Calculated properties

[r2SCAN meta-GGA] orthorhombic Ag5Nb8O24 [P222]: density = 5.95 g/cm³, energy above competing phases = 31 meV/atom, cohesive energy = 5.83 eV/atom, states at Fermi level = 0.15 per eV per atom